{"compound": "CaLa2Pt2PdSn3(010) slab", "space_group": "Amm2", "system": "d_slab = 13.1 Å", "method": "HSE06", "density of states within about 0.2 eV of the Fermi level [states/eV per atom]": 0.352}
{"compound": "BaSrGe2N4", "space_group": "I-4", "method": "GGA-PBEsol", "elastic Debye temperature [K]": 397.2}
{"compound": "CrRh3", "system": "(100)-oriented film, approx. thickness 8 Å, Pt instead of the outermost Cr", "method": "r²SCAN", "work function [eV]": 5.16}
{"compound": "SrMg5Se6", "space_group": "C2/m", "method": "r²SCAN", "volume [Å³/atom]": 22.2}
{"compound": "γ-MoC", "space_group": "P-6m2", "system": "Na substituting for Mo, 1 in 18", "method": "HSE06", "density of states within about 0.4 eV of the Fermi level [states/eV per atom]": 0.209}
{"compound": "HfAuAl", "space_group": "P-62m", "method": "AM05", "density of states within about 0.2 eV of the Fermi level [states/eV per atom]": 0.350}
{"compound": "Ni7GaP2", "space_group": "I4/mmm", "method": "MACE-MPA-0 (machine-learned potential)", "volume [Å³/atom]": 11.8}
{"compound": "SrScPt2Zn(100) slab", "space_group": "I-4m2", "system": "d_slab = 10.4 Å", "method": "GGA-PBEsol", "work function [eV]": 3.55}
{"compound": "Ga3NPSb", "space_group": "P3m1", "system": "(11-20) surface, 7.5 Å film", "method": "v2-sregTM", "electron affinity [eV]": 4.35}
{"compound": "Al3B3As4Sb2", "space_group": "P3m1", "method": "LDA", "remark": "doubtful: it includes the strain energy of another functional's geometry", "formation energy [eV/atom]": 0.13}
{"compound": "Mn5Rh(10-10) slab", "space_group": "P-62m", "system": "d_slab = 11.3 Å", "method": "r²SCAN", "work function [eV]": 4.37}
{"compound": "CdInGaO4", "space_group": "Cm", "system": "neutral V_Cd center, supercell size: 28 atoms", "method": "BEEF-vdW", "net spin moment of the cell [μB]": 2.001, "largest spin moment on one atom [μB]": 0.298}
{"compound": "Sr2CaTaO6", "space_group": "C2/m", "method": "OFR2", "density of states within about 0.4 eV of the Fermi level [states/eV per atom]": 0.976}
{"compound": "MgCuP(10-10) slab", "space_group": "P63mc", "system": "d_slab = 6.8 Å", "method": "sX-LDA", "calculated band gap [eV]": 0.53}
{"compound": "BaSrLaFeO6", "space_group": "F-43m", "method": "r²SCAN", "remark": "not the ground state", "electron effective mass [m_e]": 1.16}
{"compound": "PtCu5", "space_group": "Cm", "method": "r²SCAN", "lattice constant a [Å]": 9.478, "lattice constant b [Å]": 2.691, "lattice constant c [Å]": 6.009}